At the B2GP-PLYP-D3(BJ)//ωB97X-D3(BJ) level, the gas-phase dissociative electron attachment e⁻ + Pt(NH2)(acac) → Pt(NH2) + acac⁻ (acac: acetylacetonato) (remark: not checked against measurements) shows a thermodynamic threshold (T = 0 K) of 0.86 eV.

At the harmonic transition-state theory on optB88-vdW//rev-vdW-DF2 level, the reaction of adsorbed PtF6 with adsorbed Si(CH3)3 to form adsorbed PtF5 and SiF(CH3)3 on Pt(111) (remark: the same calculation in rev-vdW-DF2 missed its lab check on barriers; the saddle is only one stage's, and another may be higher; DFT didn't follow the whole path) shows a 300 °C reverse rate constant per site at unit coverages, log10(k/s⁻¹) of -5.5.